Within LDA, Mg2AlGa3Te8 (space group C2) is found to have a computed band gap of 1.51 eV.
Within r²SCAN, RbLiSnBr3Cl3 (space group P1) is found to have a formation energy of -1.51 eV/atom.
a La2Ni2Ga(0 1 0) slab (space group C2/c) (8.2 Å thick film) was studied in HSEsol, where its computed band gap equals 0.00 eV.
The Va(C)× defect (site 3 of 3) in Ti6C5F (space group C2/m) (simulation box of 36 atoms) was studied in r²SCAN, where its density of states within about 0.4 eV of the Fermi level equals 0.321 states/eV per atom.
Within PET-MAD-S 1.6 (machine-learned potential), a Ti5MoCu2(1 0 0) slab (space group I4/mmm) (6.7 Å thick film) is found to have a surface energy of 2.15 J/m2.
Within LDA, a neutral Al vacancy in TaCuAl2 (space group P4/mmm) (32-atom cell) is found to have a density of states within about 0.4 eV of the Fermi level of 0.337 states/eV per atom.
Within GGA-PBEsol, a MnCo8(0 0 1) slab (space group I4/mmm) (3.5 Å thick film) is found to have a spin polarisation near the Fermi level of -63.19 % and a largest spin moment on one atom of 3.663 μB.
a BaCuCrTe3(0 1 0) slab (space group P21/m) (6.3 Å thick film) was studied in r2SCAN+rVV10, where its work function equals 3.90 eV.